Calculated properties

Task: estimate the MS2 result for AlB<sub>3</sub>N<sub>2</sub>As<sub>2</sub> (space group P3m1) (constrained to the AlB<sub>3</sub>N<sub>2</sub>P<sub>2</sub> lattice).
Answer: N(E) within ~0.2 eV of E<sub>F</sub> 0.195 states/eV per atom

Q: What does DFT (PBE) give for WMo<sub>3</sub>C<sub>4</sub> (space group Pmm2) (+2.4% (001) biaxial strain)?
A: The N(E) within ~0.2 eV of E<sub>F</sub> is 0.205 states/eV per atom, the energy difference ΔE with respect to the unstrained lattice is 28.17 meV per atom and the mean in-plane stress σ<sub>∥</sub> (positive = tensile) is 17.38 GPa.

Task: estimate the LAK result for Ta5VC4 (space group P-3m1).
Answer: N(E) within ~0.2 eV of E<sub>F</sub> 0.577 states/eV per atom

Task: estimate the DFT (PBE) result for Au<sub>2</sub>GaAl<sub>3</sub> (space group Pmmm).
Answer: N(E) within ~0.2 eV of E<sub>F</sub> 0.391 states/eV per atom

Task: estimate the DFT (PBE) result for Sn4C3Ge (space group P-4m2).
Answer: N(E) within ~0.2 eV of E<sub>F</sub> 0.173 states/eV per atom

Task: estimate the r2SCAN meta-GGA result for Ni<sub>4</sub>GeSi<sub>3</sub> (space group R3) (+1% (0001) biaxial strain).
Answer: N(E) within ~0.2 eV of E<sub>F</sub> 0.317 states/eV per atom, energy difference ΔE with respect to the unstrained lattice 1.892 meV per atom and mean in-plane stress σ<sub>∥</sub> (positive = tensile) 2.577 GPa

Q: What does DFT-LDA give for Ti<sub>2</sub>Nb<sub>3</sub>N<sub>5</sub> (space group P-6m2) (-0.8% (0001) biaxial strain)?
A: The N(E) within ~0.2 eV of E<sub>F</sub> is 0.478 states/eV per atom, the energy difference ΔE with respect to the unstrained lattice is 3.181 meV per atom and the mean in-plane stress σ<sub>∥</sub> (positive = tensile) is -6.151 GPa.

Q: What does DFT-LDA give for ordered PtS₀.₅Se₀.₅Te (space group Pm) (+2% biaxial strain in the (001) plane, other dimensions held)?
A: The N(E) within ~0.2 eV of E<sub>F</sub> is 0.329 states/eV per atom.

Q: What does DFT-LDA give for WZrSSe<sub>3</sub> (space group P3m1) (remark: doubtful)?
A: The N(E) within ~0.2 eV of E<sub>F</sub> is 0.205 states/eV per atom.

Q: What does vdW-DF give for Nb<sub>2</sub>Mo<sub>2</sub>CN<sub>3</sub> (space group P3m1)?
A: The N(E) within ~0.2 eV of E<sub>F</sub> is 0.289 states/eV per atom.

Task: estimate the r²SCAN+rVV10 result for SnSiPAs (space group R3m) (remark: doubtful).
Answer: N(E) within ~0.2 eV of E<sub>F</sub> 0.286 states/eV per atom

Q: What does WC give for MgCuZn<sub>2</sub>O<sub>4</sub> (space group P3m1)?
A: The N(E) within ~0.2 eV of E<sub>F</sub> is 0.405 states/eV per atom, the near-E<sub>F</sub> spin polarization is -40.73 % and the highest spin moment of any atom is 0.254 μ_B.

Q: What does LAK give for TiTaO<sub>4</sub> (space group P-4m2)?
A: The N(E) within ~0.2 eV of E<sub>F</sub> is 0.312 states/eV per atom, the near-E<sub>F</sub> spin polarization is 81.98 % and the highest spin moment of any atom is 0.829 μ_B.

Task: estimate the DFT-LDA result for LiNbNCl (space group P-6m2) (+2.4% (0001) biaxial strain).
Answer: N(E) within ~0.2 eV of E<sub>F</sub> 0.569 states/eV per atom

Q: What does revPBE give for C49 ZrSi<sub>2</sub> (+0.5% (001) biaxial strain)?
A: The N(E) within ~0.2 eV of E<sub>F</sub> is 0.228 states/eV per atom.

Task: estimate the r2SCAN meta-GGA result for HfRhGe (space group P-62m) (pressure: 4 GPa).
Answer: N(E) within ~0.2 eV of E<sub>F</sub> 0.566 states/eV per atom

Q: What does LDA (VWN) give for ZrTi<sub>2</sub>N<sub>3</sub> (space group I4/mmm)?
A: The N(E) within ~0.2 eV of E<sub>F</sub> is 0.382 states/eV per atom.

Task: estimate the DFT (PBE) result for ZnInGe (space group F-43m).
Answer: N(E) within ~0.2 eV of E<sub>F</sub> 0.532 states/eV per atom and mean carrier speed at the Fermi energy 8.875 10⁵ m/s

Q: What does r2SCAN meta-GGA give for Ti2MnFe (space group P4/mmm) (+2.25% biaxial strain in the (001) plane, other dimensions held) (remark: doubtful)?
A: The N(E) within ~0.2 eV of E<sub>F</sub> is 0.798 states/eV per atom, the mean carrier speed at the Fermi energy is 3.427 10⁵ m/s, the near-E<sub>F</sub> spin polarization is -49.07 % and the highest spin moment of any atom is 1.911 μ_B.

Q: What does GFN1-xTB (tight binding) give for Si<sub>5</sub>CGe<sub>4</sub> (space group R3m) (-2% strain applied along the [0001] axis)?
A: The N(E) within ~0.2 eV of E<sub>F</sub> is 0.057 states/eV per atom, the energy difference ΔE with respect to the unstrained lattice is 3.857 meV per atom and the uniaxial stress σ (positive in tension) is -3.011 GPa.

Q: What does SCAN give for AuAg (space group R-3m) (started as R-3m)?
A: The N(E) within ~0.2 eV of E<sub>F</sub> is 0.265 states/eV per atom and the mean carrier speed at the Fermi energy is 13.37 10⁵ m/s.

Task: estimate the vdW-DF-C09 result for WZrSe<sub>4</sub> (space group P3m1).
Answer: N(E) within ~0.2 eV of E<sub>F</sub> 0.337 states/eV per atom

Task: estimate the DFT (PBE) result for B2 YZn (space group Pm-3m).
Answer: N(E) within ~0.2 eV of E<sub>F</sub> 1.124 states/eV per atom and mean carrier speed at the Fermi energy 3.084 10⁵ m/s

Q: What does r2SCAN meta-GGA give for MnAg (space group Pm-3m) (remark: not the ground state)?
A: The N(E) within ~0.2 eV of E<sub>F</sub> is 0.453 states/eV per atom, the mean carrier speed at the Fermi energy is 8.475 10⁵ m/s, the near-E<sub>F</sub> spin polarization is -35.38 % and the highest spin moment of any atom is 4.219 μ_B.